We ran DD-r²SCANH with spin-orbit coupling on TaCsTeO6 (P312, #149) and found that its computed energy gap is 5.56 eV.

We ran DFT-HSE06 on LaFrO2 (Pna21, #33) and found that its computed energy gap is 3.29 eV.

We ran DFT-r2SCAN on Al2CaH2 (P-3m1, #164) and found that its computed energy gap is 0.00 eV.

We ran DFT-HSE06 on chalcopyrite lithium gallium telluride (I-42d, #122) and found that its computed energy gap is 2.50 eV. In the lab, LiGaTe2 (I-42d) shows a band gap of 2.31 eV (chalcopyrite).

We ran DFT-HSE06 on BiCaO2Br (P21/m, #11) and found that its computed energy gap is 4.57 eV.

We ran DFT-HSE06 on Nb4CuLi3O8 (P63/mmc, #194) and found that its computed energy gap is 2.39 eV.

When (NO2)ClF6 (Cmmm) is calculated with DFT-HSE06, the computed energy gap is 3.65 eV.

When RbIF2 (C2/m) is calculated with an optimally tuned hybrid with spin-orbit coupling, the computed energy gap is 6.38 eV.

When Ti2LiN3 (C2/m, #12) is calculated with DFT-r2SCAN, the computed energy gap is 0.00 eV.

We ran r²SCAN+rVV10 on IrZrAs (Pnma, #62) and found that its computed energy gap is 0.00 eV.

We ran DFT-HSE06 on ZnRbPS4 (I-4, #82) and found that its computed energy gap is 3.79 eV.

When LiCaP (Pnma) is calculated with DD-RSH-CAM, the computed energy gap is 2.23 eV.

When Bi2Pb5O4F8 (Imm2, #44) is calculated with DD-r²SCANH with spin-orbit coupling, the computed energy gap is 2.97 eV.

We ran DFT-HSE06 on bismuth niobate (I41/a, #88) and found that its computed energy gap is 4.12 eV. Experimentally, BiNbO4 (phase not stated) has a band gap of 2.6 eV.

We ran an optimally tuned hybrid with spin-orbit coupling on Sn2Rb2O3 (R-3m, #166) and found that its computed energy gap is 2.32 eV.

We ran DFT-HSE06 on Au3AgRb4 (Im-3m, #229) and found that its computed energy gap is 0.00 eV.